DFT results

DFT-r2SCAN run on Sr3Nb2As4 (space group P-4m2) finished: density = 5.37 g/cm³, energy above competing phases = 223 meV/atom, cohesive energy = 4.19 eV/atom, states at Fermi level = 0.60 per eV per atom
DFT-r2SCAN run on Mg2Ti3O8 (space group P63mc) finished: net moment = 0.0 μB per atom
DFT-r2SCAN run on NiZn2Al (space group P4mm) finished: energy of formation = -0.3 eV per atom
PBEsol+DMFT at 600 K with a fixed double counting run on LiFe3PdAl5 (space group R3m), double counting: fixed, kelvin: 600 finished: magnetic ions' share of the states at the poorer edge of the gap by DMFT, taken as 0 if there is no gap or a wide band sets it = 0.00 %
DFT-r2SCAN run on GaRuNbO6 (space group P-1) finished: density = 6.25 g/cm³, energy above competing phases = 13 meV/atom, states at Fermi level = 0.14 per eV per atom
r2SCAN+DMFT at 600 K with a fixed double counting run on TiMn2C2 (space group P-3m1), double counting: fixed, bands: r2scan, kelvin: 600 finished: magnetic ions' share of the states at the poorer edge of the gap by DMFT, taken as 0 if there is no gap or a wide band sets it = 0.00 %
DFT-r2SCAN run on Sr2YbSi3O9 (space group C2/c) finished: bulk modulus = 82 GPa
DFT-r2SCAN run on SrV3In5 (space group P4/nmm) finished: density = 6.02 g/cm³, energy above competing phases = 162 meV/atom, cohesive energy = 3.18 eV/atom, states at Fermi level = 0.62 per eV per atom